Calculated properties

SnTaO3 (No. 5) | r2SCAN meta-GGA | ΔHf: -2.4 eV per atom
InSiS (No. 164) | r2SCAN+rVV10 | ΔHf: -0.5 eV per atom